Computed values

1. γ-magnesium dihydride, uniaxial strain ε = +1.6% along [010]: vdW-DF-cx harmonic average of the effective mass of holes over crystal directions 1.248 m_0
2. BaHgP2Sr (space group Cmc21, #36): LMBJ harmonic average of the effective mass of holes over crystal directions 0.356 m_0
3. ordered Sn0.5Ge0.5SSe (space group Cm, #8): rev-vdW-DF2 harmonic average of the effective mass of holes over crystal directions 0.567 m_0
4. F5Pb2Tl (space group I4/mmm, #139): r²SCAN+rVV10 harmonic average of the effective mass of holes over crystal directions 0.941 m_0, G_Hill 20.17 GPa, Hill Young's modulus E_H 51.98 GPa, elastic modulus C11 111.5 GPa, elastic modulus C12 45.60 GPa
5. ordered CdS0.25Se0.5Te0.25 (space group R3m, #160): r2SCAN harmonic average of the effective mass of holes over crystal directions 0.255 m_0
6. In3NaSb2Te2 (space group P-4m2, #115): SCAN+rVV10 (remark: doubtful: the gap is so narrow that the bands may be inverted) harmonic average of the effective mass of holes over crystal directions 0.119 m_0
7. ordered Li4Sn0.5Ge0.5O4 (space group Amm2, #38), sheared by +4.5% between the [010] and [001] axes: WC harmonic average of the effective mass of holes over crystal directions 1.583 m_0
8. CsKO2 (space group C2/c): PBEsol harmonic average of the effective mass of holes over crystal directions 3.504 m_0
9. ordered Zn0.5Cd0.5S0.25Se0.5Te0.25 (space group Amm2, #38): OFR2 harmonic average of the effective mass of holes over crystal directions 0.208 m_0
10. Cs2Se5 (space group C2/m, #12): LDA harmonic average of the effective mass of holes over crystal directions 0.460 m_0
11. C20H28O4 (space group P-1, #2): rVV10 (remark: doubtful: the cell isn't fully relaxed) harmonic average of the effective mass of holes over crystal directions 5.365 m_0
12. CSe2 (space group P42/mnm), at 3 GPa: r²SCAN+D3(BJ) (remark: doubtful) harmonic average of the effective mass of holes over crystal directions 0.538 m_0